Simulation summary

InCd2KSe4 [No. 121] (+3% (001) biaxial strain) was studied in MACE-MPA-0 (machine-learned potential) (remark: doubtful: it relaxed to a cell whose proportions differ from the given one's by over 8%), where its atomic volume equals 32.0 Å³ per atom.